Simulation summary

Calculations on K7BaLu2B15O30 in R32 with DFT (r2SCAN) yield an elastic constant C11 of 77.7 GPa, an elastic constant C12 of 46.8 GPa, an elastic constant C13 of 47.3 GPa, an elastic constant C33 of 93.1 GPa, an elastic constant C44 of 35.8 GPa and an elastic constant C14 of 20.1 GPa.